DFT results

Compound & Space group & System & Functional & Remark & Result \\
\hline
Al3Sc intermetallic & - & (132)-oriented surface, L12 structure, unreconstructed, vicinal to (111), lowest-energy edge termination in PBEsol at midway chemical potentials, whose least coordinated atom is Sc with 6 neighbours, with 0.33 more Sc atoms per period than the crystal and its terraces would have & LDA on rescaled PBEsol geometries & not checked against measurements & surface energy γ (chemical potentials midway between the pure elements' limits) 1.74 J/m² \\
gaseous Co(CO)2(NO)(NH3) & - & name: amminedicarbonyl(nitrosyl)cobalt & ωB97X-D3(BJ) & - & N-Co-N bond angle 111 deg \\
Ge(001)-(2×1), bare except at the reaction site & - & reaction H* + H* → H2(g) (recombinative desorption) at neighbouring atoms of two dimers in one row (Ge-H and Si-H), 2.56 nm² cell & r²SCAN+rVV10 & - & ΔE_ZPE of activation -0.11 eV; ZPE contribution to the reaction energy, taken to the separated products -0.14 eV \\
the Σ3 (441)/(225)[1-10] asymmetric tilt grain boundary in CsCl-type IrAl & - & - & RPBE & not checked against measurements & interfacial energy of the grain boundary 1.215 J/m² \\
a-SiCN:H (39 at.% H, Si36N22C28H54) & - & one triplet O2 molecule, at one cell's lowest site, centred 2.79 Å from the nearest atom of the undisturbed glass, closest contact O to H 2.67 Å & rev-vdW-DF2 on r²SCAN+rVV10 geometries & not checked against measurements; the glass is a bond-switching model; the search can miss sites where the gas takes an electron or reacts & E_sol (vs. free gas, < 0 if bound) -0.25 eV \\
otherwise H-passivated Si(001)-(2×1) surface with the first atom dimerized with a single C atom & - & reaction Cl* + H* → HCl(g) (recombinative desorption) at neighbouring atoms of two dimers in one row (Si-Cl and Si-H), 2.36 nm² cell & r²SCAN+rVV10 & not checked against measurements; a state with two lone dangling bonds may have a lower, spin-polarized form & E_rxn to fully separated products 3.32 eV; reaction energy, final state = products on the surface before desorption 3.16 eV; desorption energy of the gas-phase product 0.15 eV \\
a-SiO2 in the dried state (surface concentration of free OH: 1.4/nm²) with Si sites that are strained and exposed & - & reaction PCl3 → PCl2* + Cl* (opening one of the surface's Si-O bonds), 1.45 nm² cell & optB88-vdW//r²SCAN+rVV10 & r2SCAN+rVV10 missed its lab check on barriers; one patch of a glass that a learned potential made; the slab has a lower form & E_TS − E_IS, with the adsorbed state as initial state (IS) 0.61 eV; E_TS − E(separated reactants) -0.15 eV \\
amorphous LaAlO3 with one added Ru atom & - & mean over cells' lowest sites & PBEsol on r²SCAN geometries & not checked against measurements; a learned potential made the glass & (4+/3+) thermodynamic transition level above the valence band edge 1.04 eV; (3+/2+) thermodynamic transition level above the valence band edge 1.31 eV; (2+/+) thermodynamic transition level above the valence band edge 1.72 eV; (+/0) thermodynamic transition level above the valence band edge 2.23 eV; (0/-) thermodynamic transition level above the valence band edge 2.91 eV \\
gas-phase reaction AlH(CH3)I → Al(CH3) + HI & - & - & PBE0-D3(BJ) & the same calculation in ωB97M-V missed its lab check & enthalpy change for the reaction at 298 K 263.9 kJ/mol; ΔS_rxn (298 K, 1 bar) 112 J/(mol K) \\
β-Si3N4(0001) with respective NH2 and NH surface densities of 6.0 and 6.0 nm⁻² & - & reaction N-H* + SiHCl3 → N-SiCl3* + H2 (first ligand exchange), 1.50 nm² cell & r²SCAN+rVV10 & - & reaction-induced change in the cell's outward surface dipole, with any gaseous byproduct removed, relative to the surface before the step -0.51 e Å \\
InGaZnO4 in a low-density amorphous state at 5.24 g/cm³ & - & O atom (neighbours Ga at 1.89 Å (which has 4 O), Zn at 2.05 Å (4 O), In at 2.15 Å (5 O), In at 2.33 Å (4 O); 3.13 Å from the defect) at an O vacancy (charge +1; the missing O was bonded to 2 In and 2 Zn; nearest metals In at 1.8 Å, In at 2.1 Å, Zn at 2.2 Å, Zn at 2.3 Å and Ga at 3.4 Å) & LAK on r²SCAN geometries & a learned potential made the glass; this form is never the stable one in HSE06 & s contribution to the local spin moment in the PAW sphere 0.004 electrons; spin-up minus spin-down p occupancy of the atom's PAW sphere 0.050 electrons \\
Gd- and Nb-codoped o-ZrO2 (Pca2₁), Gd at 12.5% and Nb at 12.5% of the cation sublattice & - & stress-free, one quasi-random Zr24Gd4Nb4O64 cell, uniform polarization reversal with the polar and spacer layers swapping roles & DFT (LDA) & not checked against measurements & barrier height for polarization switching 22.3 meV per formula unit; ΔE(reversed − initial), same dopant site occupancy -6.7 meV per formula unit; P_s along c (ΔP/2) 55.2 μC cm⁻² \\
gaseous IrF5I & - & - & ωB97M-V//ωB97X-D3(BJ) & - & 2S + 1 of the lowest-energy spin state 4 \\
gas-phase dissociative electron attachment e⁻ + SiMeBr3 → SiMeBr2⁻ + Br & - & - & ωB97M-V//ωB97X-D3(BJ) & not checked against measurements & thermodynamic energy threshold E_thr at 0 K 1.46 eV \\
amorphous multicomponent oxide with In, Ga and Zn cations in a mole ratio of 1:4:1 & - & In atom (neighbours O at 2.09, 2.14, 2.24, 2.25, 2.37 and 2.39 Å; nearest metal Ga at 3.14 Å; 4.68 Å from the defect) at an O vacancy (charge +1; the missing O was bonded to 1 In, 2 Ga and 1 Zn; nearest metals Ga at 1.8 Å, In at 2.3 Å, Zn at 2.7 Å, Ga at 2.8 Å and Zn at 3.2 Å) & HSE06 on r²SCAN geometries & not checked against measurements; a learned potential made the glass; this method's Ga and In couplings were 30 to 70% too small in two measured radicals; the isotropic part lacks core polarization; this form is never the stable one in HSE06 & Fermi contact term for ¹¹⁵In 79.7 MHz; A_min(¹¹⁵In) (hyperfine principal value of smallest magnitude) 78.9 MHz; ¹¹⁵In hyperfine interaction along the principal axis of second-strongest coupling 79.0 MHz; strongest principal hyperfine coupling to the indium-115 nucleus 81.2 MHz \\
amorphous multicomponent oxide with In, Ga and Zn cations in a mole ratio of 2:1:2 & - & O atom (bonded to 4 In; 3.62 Å from the defect) at interstitial H (charge -1; as H on metal; nearest metals Zn at 1.8 Å, In at 1.8 Å, Zn at 3.0 Å, Ga at 3.0 Å and In at 3.0 Å) & HSE06 on r²SCAN geometries & such values missed their lab check; a learned potential made the glass; usually not the lowest form at this charge; includes a lasting rearrangement of the glass & ¹⁷O quadrupolar coupling constant C_Q -3.27 MHz \\
ligand-exchange pathway from Al(CH3)2Cl + Si2H6 to AlH(CH3)2 + SiH3SiH2Cl in the gas phase & - & - & ωB97X-D3(BJ) & - & new Al–H bond length in the first product 1.59 Å; MBO(Al–H) for the new bond in the first product 0.94; Hirshfeld charge of Al in the first product 0.55 e; new Si–Cl bond length in the second product 2.06 Å; MBO(Si–Cl) for the new bond in the second product 1.11; Hirshfeld charge q(Si) at the reaction site of product 2 0.25 e \\
ligand-exchange pathway from RhCl(CO)2 + SiH2I2 to RhI(CO)2 + SiH2ClI in the gas phase & - & - & PW6B95-D3(BJ)//ωB97X-D3(BJ) & not checked against measurements & molar reaction enthalpy Δ_rH at T = 298 K -43.6 kJ/mol \\
wurtzite Al0.67Sc0.33N with 8.33% B on the cation sublattice & - & (0001) film at -2% biaxial strain, one quasi-random Al28Sc16B4N48 cell & DFT (LDA) & the same calculation in r2SCAN+rVV10 missed its lab check & in-plane optical dielectric constant (perpendicular to c) 5.54; high-frequency dielectric constant parallel to the c axis 5.79 \\
bilayer of H-WSTe (Te-W-S from the bottom) on WSe2 midway between AbA BcB and AbA CaC stacking & - & sites lettered from the bottom, anions in capitals, strained to a common lattice & rev-vdW-DF2 & not checked against measurements & Δφ (electrostatic potential in vacuum, above minus below) -1305.0 mV \\
cubic La3Ga intermetallic & Pm-3m & - & DFT-PBEsol & the lattice has imaginary phonons at 295 K in one or more functionals & length of lattice vector a 4.837 Å \\
amorphous multicomponent oxide with In, Ga and Zn cations in a mole ratio of 1:3:6 & - & Ga atom (bonded to 4 O; 3.54 Å from the defect) at an O vacancy (charge 0; the missing O was bonded to 1 In, 1 Ga and 1 Zn; nearest metals Ga at 1.7 Å, In at 1.8 Å, Zn at 2.5 Å, Zn at 3.3 Å and Zn at 3.5 Å) & LAK on r²SCAN geometries & such values missed their lab check; a learned potential made the glass & ⁷¹Ga C_Q 15.3 MHz \\
amorphous Al2O3 on amorphous InGaZn4O7 & - & O atom (bonded to 1 Al at 1.71 Å and 2 Zn at 1.90 to 1.93 Å; 4.3 Å from the defect's centre; 0.1 Å into the amorphous Al2O3 from the interface) at an O vacancy with 2 N in place of 2 O beside it (charge 0; 1.3 Å into the amorphous Al2O3 from the interface) in a stack & PBEsol ΔSCF on HSE06 geometries & atoms' shifts narrowly missed their lab check; one small model of the interface; includes a wider rearrangement of the stack; atoms move off their sites; includes this model's interface dipole & O 1s CLS vs. mean BE inside defect-free a-InGaZn4O7 -0.50 eV; initial-state contribution to the O 1s core-level shift relative to the mean line position inside defect-free amorphous InGaZn4O7 -1.25 eV; total minus initial-state O 1s BE shift, both measured from the mean line inside the amorphous InGaZn4O7 with the defect absent 0.75 eV \\
Ru_4/β-Mo2N(001) (bare surface) & - & lowest heaped or upright form & DFT-PBEsol & - & r_min(Ru-Ru) within the cluster 2.36 Å; shortest adsorbate–N(surface) distance 1.96 Å; Q_Bader of the cluster -0.91 e; cluster-projected net spin moment, Hirshfeld scheme 0.0 μB; cluster adhesion energy referenced to the unrelaxed gas-phase cluster in its supported shape (positive means bound) 12.45 eV \\
Si(100)-(2×1) with one NH2 and one H per dimer, all NH2 on the same side of the dimer row & - & reaction N-H* + SiMe3(NMe2) → N-SiMe3* + HNMe2 (first ligand exchange), 1.18 nm² cell & ωB97M-V//r²SCAN+rVV10 with a CCSD(T) cluster correction & not checked against measurements & E_ads of the unreacted molecule (negative = bound) -0.54 eV; E_rxn (separated products vs. separated reactants) -0.40 eV; E(adsorbed products) − E(separated reactants), before desorption -0.84 eV; desorption energy of the gas-phase product 0.44 eV \\
gas-phase dissociative ionization e⁻ + Zr(MeCp) → Zr + MeCp⁺ + 2 e⁻ & - & - & B2GP-PLYP-D3(BJ)//ωB97X-D3(BJ) & not checked against measurements; a ground state's spin is unsure; an electronic state is unsure; an atom's spin-orbit lowering may be too small & thermodynamic energy threshold E_thr at 0 K 11.78 eV \\
α-AlF3(01-12), 5c site & - & reaction Al(THF)* + 3 F* → Al vacancy + AlF3(THF)(g) at a top Al atom (originally bonded to 5 F), 1.92 nm² cell & r²SCAN+rVV10 & not checked against measurements & etch product desorption energy 5.98 eV \\
electron-impact cracking of CClBr2I gas to CClBrI⁺ + Br + 2e⁻ & - & - & ωB97M-V//ωB97X-D3(BJ) & - & thermodynamic energy threshold E_thr at 0 K 9.92 eV \\
amorphous In-Ga-Zn oxide (In:Ga:Zn = 2:2:1) & - & O atom (bonded to 3 In and 1 Ga; 2.42 Å from the defect) at interstitial H (charge -1; as H on metal; nearest metals Ga at 1.6 Å, In at 1.9 Å, Ga at 2.7 Å, Zn at 3.1 Å and Ga at 3.2 Å) & LAK on r²SCAN geometries & such values missed their lab check; a learned potential made the glass; usually not the lowest form at this charge & ¹⁷O quadrupolar coupling constant C_Q 2.00 MHz \\
CH2C(CH)OH(a) → CH2COH(a) + CH(a) on the iridium (111) surface & - & - & r²SCAN+rVV10//rev-vdW-DF2 & not checked against measurements & surface reaction energy ΔE, each adsorbate in its own cell -0.55 eV \\
gas-phase dissociative ionization e⁻ + MeSO3H → CH3SO3⁺ (rearranged) + H + 2 e⁻ & - & parent molecule: methanesulfonic acid & PBE0-D3(BJ)//ωB97X-D3(BJ) & not checked against measurements & thermodynamic energy threshold E_thr at 0 K 13.15 eV \\
gas-phase dissociative ionization e⁻ + Mo(NtBu)2Me → Mo(NtBu)Me⁺ + NtBu + 2 e⁻ & - & - & B2GP-PLYP-D3(BJ)//ωB97X-D3(BJ) & not checked against measurements; spin-contaminated & thermodynamic energy threshold E_thr at 0 K 11.62 eV \\